Compound; Symmetry; Case; Functional; Result; measured
ZnGe2I6; P-3m1; start: r²SCAN; G0W0@r2SCAN; "least direct gap by G0W0 from r2SCAN 3.24 eV; excess of the least direct gap over the band gap by G0W0 from r2SCAN 0.58 eV"; -
AcWO4Cl; C2/m; -; r²SCAN; net magnetic moment 0.00 μB/atom; -
Zr4SnS8; R-3m; -; r²SCAN; "density 3.91 g/cm³; energy above competing phases 65 meV/atom; cohesive energy 5.41 eV/atom; states at Fermi level 0.40 per eV per atom"; -
Li10PbHg5Sn4Te20; I-4; -; r2SCAN+rVV10; formation energy -0.54 eV/atom; -
HgBeF4; P21/c; -; r²SCAN; "shear modulus 22 GPa; Young's modulus 61 GPa"; -
Ag; P-3m1; -; r2SCAN+rVV10; "density 9.75 g/cm³; energy above competing phases 94 meV/atom; cohesive energy 3.08 eV/atom; states at Fermi level 0.25 per eV per atom"; Ag (Fm-3m): density 10.49 g/cm³ (at STP), cohesive energy 69.12 kcal/mol (heat of atomization)
Bi2Te3; P-31c; -; r2SCAN+D4; "calculated excess of a free layer's least direct gap over its band gap 0.21 eV; depth of a free layer's highest filled level below the vacuum's 5.62 eV; step in the vacuum level across a free layer 0.00 eV; calculated excess of a free layer's band gap over the crystal's 0.31 eV; net moment of a free layer 0 μB per nm²"; -
ordered Cd0.75Zn0.25O; Pmn21; N substituting for O (NO); r2SCAN, against HSE06's band edges; "defect's donor level, below the conduction-band bottom 0.81 eV; defect's deepest level, from the nearer band edge 0.49 eV"; -
Nb2O5; P64; -; r²SCAN; "density 3.93 g/cm³; energy above competing phases 105 meV/atom; cohesive energy 6.65 eV/atom"; Nb2O5 (phase not stated): density 4.47 g/cm³ (theoretical (fully dense)), cohesive energy 6.85 eV per atom (atomization enthalpy at 298 K, from measured heats, thermochemical cycle)
(0 0 1) BaSrBe4N4 surface; P4/nbm; -; r2SCAN+rVV10; "semilocal ionisation energy 1.22 eV; semilocal electron affinity -0.65 eV"; -
Cu3Au-type Mn3Sb; -; -; r²SCAN; "density 7.28 g/cm³; energy above competing phases 60 meV/atom; cohesive energy 3.13 eV/atom; states at Fermi level 0.76 per eV per atom"; -
LiGd2SiB3O10; P-1; -; an estimate of Ce³⁺'s light (r2SCAN+U ΔSCF and a learned potential's force constants); "estimated Stokes shift of Ce³⁺ 0.15 eV; estimated width of each of Ce³⁺'s two emission bands at 300 K 173 meV"; -
Ta2Ga2C; P63/mmc; (10-10) surface; r²SCAN; work function 4.13 eV; -
(1 3 0) Zr3SiC surface; Cmcm; -; r²SCAN; work function 3.90 eV; -
Tb2CdTe4; Fd-3m; -; r2SCAN+rVV10; formation energy -1.33 eV/atom; -
Sr2Si5N8; Pnma; -; r²SCAN; "shear modulus 103 GPa; Young's modulus 256 GPa"; -
lambda-Ta2O5; Pbam; -; r²SCAN; formation energy -3.07 eV/atom; Ta2O5 (phase not stated): formation enthalpy -2090.9 kJ/mol (298 K)
Fe4B; P-421c; -; r²SCAN; "largest atomic moment 2.66 μB; magnetisation 2.28 T; size of the spin polarisation at Fermi level 30 %; lead of parallel spins over the best other order 144 meV per magnetic atom"; Fe4B (amorphous): saturation magnetisation 1.61 T (298 K)
Re8Al7Si9; P4mm; -; r²SCAN; volume 13.4 Å³/atom; -
(3 1 1) Heusler Ru2VGa surface; -; -; r2SCAN+rVV10; work function 4.31 eV; -
In3GaSe3; Pnnm; -; HSE; formation energy -0.52 eV/atom; -
CrCoPt6; Fm-3m; -; r²SCAN; "density 18.15 g/cm³; energy above competing phases 1 meV/atom; cohesive energy 5.52 eV/atom; states at Fermi level 1.09 per eV per atom"; -
Ba2ThZrO6; P21/c; -; HSE; volume 16.4 Å³/atom; -
CsScTe4; C2/c; -; r2SCAN+rVV10; "density 5.08 g/cm³; energy above competing phases 130 meV/atom; cohesive energy 3.39 eV/atom"; -